{"compound": "mercury thiogallate", "space_group": "#121", "method": "HSE06+D3", "magnetization M [Bohr magnetons per atom]": 0.00}